Computed values

exchange reaction Ga(CH3)3(g) + SiCl(CH3)3(g) → Ga(CH3)2Cl(g) + Si(CH3)4(g); ωB97X-D3(BJ); Ga-Cl distance (new bond, first product) 2.17 Å; Mayer bond order of the new Ga-Cl bond in the first product 1.04; Hirshfeld charge q(Ga) in the first product 0.53 e; distance between the newly bonded Si and C atoms in the second product 1.88 Å; Si–C Mayer bond order in the second product (new bond) 1.12; Hirshfeld charge of the silicon atom in the second product 0.39 e